We ran r2SCAN meta-GGA on YN2 (C2/c, #15) and found that its average Y-site bond length (10 nearest neighbors) is 2.571 Å.
When Zr2TiBa3O9 (P-3m1, #164) is calculated with DFT (PBEsol), the volume per atom is 14 Å^3/atom.